First-principles data

1. perfect crystal of bcc Mo, tensile test along the (112) normal at 0 K with fixed in-plane lattice parameters and no shear, slip prevented by using the smallest cell, tension taken as positive: DFT-r2SCAN normal stress under 18% tensile strain 38.9 GPa, normal stress under 21% tensile strain 40.9 GPa, normal stress under 24% tensile strain 42.4 GPa, normal stress under 27% tensile strain 43.3 GPa, normal stress under 30% tensile strain 44.0 GPa, normal stress under 33% tensile strain 44.2 GPa
2. wurtzite AlN doped with 33.3% Sc on the cation sites, film orientation (0001), +3% biaxial strain, Al$_{32}$Sc$_{16}$N$_{48}$ simulation cell, one quasi-random structure: r2SCAN+rVV10 (remark: not checked against measurements) longitudinal acoustic velocity along c (open circuit) 8.39 km/s
3. In-Ga-Zn oxide (amorphous, 1:1:2 metal atomic ratio), Zn atom (bonded to 5 O; 3.98 Å from the defect) at interstitial H (charge -1; as H on metal; nearest metals Zn at 1.7 Å, Ga at 1.7 Å, Zn at 2.9 Å, Zn at 3.0 Å and In at 3.3 Å): HSE06 on r2SCAN geometries (remark: such values missed their lab check; a learned potential made the glass; usually not the lowest form at this charge; includes a lasting rearrangement of the glass) electric quadrupole interaction constant C_Q(⁶⁷Zn) 17.4 MHz
4. pristine monoclinic HfO$_{2}$(001), surface Hf atom (bonded to 4 O, and to F of the adsorbate; 0.8 Å below the adsorbate-free surface's top heavy atom) beside reacted HF (split into F (on Hf) and H (on O)), 0.95 nm⁻² coverage: r2SCAN ΔSCF on r2SCAN+rVV10 geometries (remark: its lab check passed, but had no case like this; the surface is metastable, as it has a lower form; its calibration, in a metal, may not carry over; other products may be lower; less sure for a transition metal in a compound) binding energy E$_{b}$ of the hafnium 4f7/2 level with respect to the vacuum level of the surface without adsorbates (calibrated to one measured line) 22.11 eV
5. zinc-blende SiGe (F-43m), Ta on Si's site, an ordered alloy, net spin 1 μB at charge 0 and 2 μB at charge -1: DFT-r2SCAN (remark: such barriers missed their lab check, and real ones can be far lower) classical electron capture barrier at charge 0 from the configuration coordinate diagram 1.10 eV, Marcus-theory energy barrier to electron capture, initial charge 0 1.03 eV, nonradiative hole capture barrier in the Marcus approximation, charge state -1 before capture 1.27 eV
6. InGaZnO$_{4}$ (amorphous, low density, 5.24 g/cm³), O atom (neighbours Ga at 1.80 Å (which has 4 O), Zn at 1.92 Å (4 O), Zn at 1.94 Å (2 O); 2.68 Å from the defect) at an O vacancy (charge 0; the missing O was bonded to 1 Ga and 2 Zn; nearest metals Zn at 1.4 Å, Zn at 1.6 Å, Ga at 1.6 Å, Zn at 3.5 Å and Ga at 3.6 Å): HSE06 on r2SCAN geometries (remark: such values missed their lab check; a learned potential made the glass) ¹⁷O quadrupolar coupling constant C_Q 5.29 MHz, asymmetry parameter of the nuclear quadrupole interaction 0.82
7. clean Si0.75Ge0.25(001)-2×1, band of the Si-Si stretch of SiH2 bonded to two Si (mixed with the motion of the slab's own bonds; Si-Si stretch of SiH2 bonded to Si; one mode per cell) at the reacting site after the step Si2H6(g) → Si2H5* + H* (at the two atoms of one dimer (bare Si and bare Si)), simulation cell of 2.4 nm²: r2SCAN+rVV10 (remark: not checked against measurements; this method's intensities are noisy on Si and Ge, and weak ones by twofold or more; the product may have lower forms) integrated IR absorption intensity per cell, polarised along the surface normal 0.0 km/mol
8. methylated amorphous SiO$_{2}$ with 2.8 × 10¹⁴ Si-CH$_{3}$/cm² and 1.4 × 10¹⁴ OH/cm² (SiOCH model), reaction O-H* + MoCl5 → O-MoCl4* + HCl at a full inhibitor layer of bis(dimethylamino)dimethylsilane (bound by SiMe2(NMe2)2 + H* → SiC4H12N* + C2H7N; 0.7 per nm²), A = 1.45 nm², P = 10 Pa: transition-state theory on r2SCAN+rVV10 (remark: not checked against measurements; its electronic state is in doubt; one patch of a glass that a learned potential made; the adsorbed precursor is ionized, so this holds only at about one per cell; the slab may have a lower form; with estimated vibrations) log₁₀ of the net reaction rate per surface site (s⁻¹) at 250 °C, side reactions ignored -15.3, log₁₀ of the net reaction rate per surface site (s⁻¹) at 400 °C, side reactions ignored -12.1, log₁₀ of the net reaction rate per surface site (s⁻¹) at 550 °C, side reactions ignored -10.0
9. In-Ga-Zn oxide (amorphous, 2:1:2 metal atomic ratio), O atom (neighbours Ga at 1.87 Å (which has 3 O), Zn at 2.06 Å (4 O), In at 2.17 Å (5 O), Zn at 2.24 Å (4 O); 3.23 Å from the defect) at an O vacancy (charge +1; the missing O was bonded to 2 Ga and 1 Zn; nearest metals Ga at 1.6 Å, Zn at 2.2 Å, Ga at 2.7 Å, Zn at 2.9 Å and Ga at 3.4 Å): DFT-r2SCAN (remark: a learned potential made the glass; this form is never the stable one in HSE06) s-orbital spin population in the atom's PAW sphere 0.003 electrons, n$_{p}$↑ − n$_{p}$↓ within the atomic PAW sphere 0.048 electrons
10. oxygen vacancy (V_O) in amorphous indium gallium zinc oxide with In:Ga:Zn = 2:1:3, mean over samples: DD-PBE0 + transition-state theory with r2SCAN prefactors (remark: a learned potential made the glass; not checked against measurements) log₁₀(D / cm² s⁻¹) in charge state +2 at 100 °C -20.2, log₁₀(D / cm² s⁻¹) in charge state +2 at 200 °C -16.2, log₁₀(D / cm² s⁻¹) in charge state +2 at 300 °C -13.6, log₁₀(D / cm² s⁻¹) in charge state +2 at 400 °C -11.8
11. the reaction CCHCHCHCCC* → CCHCHCHC* + C2* on Al/Ni-terminated NiAl(110): optB88-vdW//rev-vdW-DF2 (remark: not checked against measurements) reaction energy for separately adsorbed reactants and products -0.17 eV
12. gaseous ZnCl2: PBE0-D3(BJ) Zn-Cl bond distance, center to ligand 2.066 Å, partial charge on the central Zn from IAO population analysis 1.34 e, atoms-in-molecules (AIM) charge of the central Zn atom 1.11 e
13. bilayer of α-In2Se3-type In2S3 (fourfold side down) on α-In2Se3-type In2S3 (fourfold side up) in AcBbA CbBaC stacking, registry given bottom first, anions in caps: optB86b-vdW (remark: not checked against measurements; a layer's own planes slip at some shifts, so it may keep its form only by symmetry) valence band edge referenced to the upper vacuum level -7.154 eV, energy of the conduction band bottom with the top-side vacuum level set to zero -6.232 eV
14. process IrH(PF$_{3}$)$_{4}$(gas) + 9/2 N$_{2}$O(gas) → Ir(solid) + 4 POF$_{3}$(gas) + 9/2 N$_{2}$(gas) + 1/2 H$_{2}$O(gas): ωB97M-V with measured sublimation enthalpies (remark: this method missed its lab check) reaction enthalpy at 298 K -14.59 eV
15. O atom elimination from OsO$_{2}$ upon gas-phase electron capture to leave the OsO⁻ anion: ωB97M-V//ωB97X-D3(BJ) (remark: not checked against measurements) thermochemical reaction threshold ΔE(0 K) 4.21 eV
16. gas-phase ion-pair formation e⁻ + Zn(dmae)2 → Zn(dmae)⁻ (rearranged) + dmae⁺ (rearranged) + e⁻, dmae: 2-dimethylaminoethoxo: PBE0-D3(BJ)//ωB97X-D3(BJ) (remark: not checked against measurements) thermochemical reaction threshold ΔE(0 K) 7.84 eV
17. Si (silicon), gold-nitrogen pair (Au$_{Si}$–N$_{Si}$), charge -1, spin 1/2, about Cs symmetry, nucleus: Si with 4 Si at 2.36 to 2.37 Å, 5.9 Å from the atom with the most spin, mean of 2 alike: r2SCAN on HSE06 geometries (remark: the isotropic part lacks core polarization) isotropic ²⁹Si hyperfine parameter A$_{iso}$ -35.8 MHz, anisotropic HF interaction constant b for ²⁹Si (defined by A∥ = a + 2b) -4.11 MHz
18. Ge(100)-(2×1), with one H on each dimer atom, etch step (*Ge)2(*GeH)GeH + H2(g) → (*Ge)2GeH2 + *GeH2 (H2 breaking the Ge-Ge dimer bond), 1.28 nm² cell: rev-vdW-DF2//r2SCAN+rVV10 (remark: not checked against measurements) energy of adsorption before reaction (negative = favourable) -0.02 eV, ΔE (separated reactants → product) 0.08 eV
19. aqueous Ge-Si scission with NH$_{3}$ as the etching species (Ge(SiH$_{3}$)(OH)$_{2}$-SiH$_{3}$ cluster for SiGe), direct mechanism with no adduct intermediate, 3 additional explicit waters, etchant concentration 1 mol/L: LC-ωPBE-D3(BJ)/SMD//B3LYP-D4 (remark: this method missed its lab check; the change with temperature is unreliable; ωB97M-V's barriers for Ge and SiGe are far above those from measured etch rates) log₁₀(k$_{TST}$/s⁻¹) per bond (80 °C, [etchant] = 1 M) -11.2
20. amorphous In-Zn oxide (In:Zn = 1:1), 11 O atoms (those within 4 Å of the defect) at an O vacancy (charge 0; the missing O was bonded to 4 In; nearest metals In at 1.9 Å, In at 2.1 Å, In at 2.2 Å, In at 2.4 Å and Zn at 3.5 Å): DFT-r2SCAN (remark: not checked against measurements; a learned potential made the glass; it may ionize in a larger cell) mean O 1s ΔBE (initial state, same atoms, defective minus defect-free) 0.07 eV
21. bare Co(0001) slab, inhibitor layer of butanethiol (bound by BuSH → C4H9S* + ½ H2), supercell area of 1.47 nm²: optB88-vdW//r2SCAN+rVV10 (remark: r2SCAN+rVV10 missed its lab check on layers' densities and losses) ΔE$_{rxn}$ per added molecule, 4.1 → 4.8 nm⁻² -2.15 eV, ΔE$_{rxn}$ per added molecule, 4.8 → 5.4 nm⁻² -1.69 eV, ΔE$_{rxn}$ per added molecule, 5.4 → 6.1 nm⁻² -1.71 eV, ΔE$_{rxn}$ per added molecule, 6.1 → 6.8 nm⁻² 1.33 eV
22. dissociation of adsorbed Ti(C$_{2}$H$_{4}$)Br$_{3}$ into adsorbed TiBr$_{3}$ and C$_{2}$H$_{4}$ on the Al-terminated Al$_{3}$Ti(110) surface: rev-vdW-DF2 (remark: this method puts whole depositions too far uphill; the program warned about an electronic state) reaction energy for separately adsorbed reactants and products 0.41 eV
23. a-Ga-Zn-O (cation ratio Ga:Zn = 1:1), O atom (bonded to 2 Ga and 1 Zn; 3.08 Å from the defect) at an O vacancy (charge 0; the missing O was bonded to 2 Ga and 2 Zn; nearest metals Zn at 1.7 Å, Ga at 1.8 Å, Ga at 1.8 Å, Zn at 2.6 Å and Zn at 3.1 Å): LAK on r2SCAN geometries (remark: such values missed their lab check; a learned potential made the glass) ¹⁷O quadrupolar coupling constant C_Q 4.50 MHz
24. HfF$_{4}$ (100) surface, reaction Hf(CF3COO)2* + 2 F* → Hf vacancy + HfF2(CF3COO)2(g) at a top Hf atom (originally bonded to 6 F), cell area 1.52 nm²: HSE06-D3(BJ)//r2SCAN+rVV10 (remark: not checked against measurements) energy cost of releasing the etch product from the surface into the gas phase 4.13 eV